Computed values

Crystal  Space group  Case  Functional  Result
C5Hf6O(131) slab  #12  -  r2SCAN meta-GGA  surface energy 1.80 J/m^2
FeNb4Se20V3  #6  -  r2SCAN+rVV10  average volume per atom 21.7 Å³/atom
BLi2  #63  -  r2SCAN meta-GGA  formation energy from the elements -0.14 eV atom⁻¹
LaO12Y7  #15  -  r2SCAN+rVV10  B0 149 GPa
Ag24Cu23P  #99  treated as non-magnetic  r2SCAN meta-GGA  average volume per atom 14.4 Å³/atom
HfN2Y  #166  dilute La dopant  r2SCAN meta-GGA  enthalpy of solution of La -0.74 eV; solution enthalpy ΔH_sol of La at the solid solubility limit 0.56 eV; volume change per La solute atom 6.6 Å³
CoInSc2(102) slab  #123  -  RPBE  E_ads(O) from RPBE -2.45 eV
S4Sc4Se  #12  -  r2SCAN meta-GGA  calculated density 3.52 g/cm^3; E_hull (compound itself excluded from the hull) 43 meV per atom; E_coh 5.51 eV atom⁻¹; total DOS at the Fermi energy 0.44 per eV per atom